DFT results

| formula | symmetry | system | theory | remark | result |
|---|---|---|---|---|---|
| SrLa₂Cu₆ | P6/mmm | - | PET-OMAD-S (machine-learned potential) | doubtful: it relaxed to a cell whose proportions differ from the given one's by over 8% | atomic volume 19.9 Å³/atom |
| Cs₂GeAs₂ | Ibam | Ge_As (q = 0), 30-atom cell, chemical potentials of the pure elements | GGA-PBEsol | - | formation energy E_f 1.15 eV |
| Hf2Ti4SiGeO16 | Immm | - | r2SCAN meta-GGA | - | mean separation ⟨d⟩ between silicon and its 6 closest neighbors 1.826 angstrom |
| Sc₃Si₂ | P4/mbm | - | r2SCAN meta-GGA | - | DOS within ~0.4 eV of EF 0.818 states/eV per atom |
| W₃MoGe₂Si₆ | C2/m | Ga_Si (next to 3 Mo, 5 Si and 2 W), substitution level 1/18 | r²SCAN+D3(BJ)-ATM | - | substitution energy 0.48 eV |
| Pt₆Pd₅Ga | Immm | (001) surface, 5.8 Å thick | DFT-LDA | doubtful: it includes the strain energy of another functional's geometry | γ_surf 2.43 J m⁻² |
| Sc₃Bi₂Se | C2/m | Mo_Bi (site 2 of 3), substitution level 1/12 | HSE06 hybrid DFT | - | substitution energy 2.51 eV |
| Cd₂Hg₂ZnS₅ | Cm | (010) surface, 4.1 Å thick | HSE12s | - | computed Eg (direct) 2.761 eV |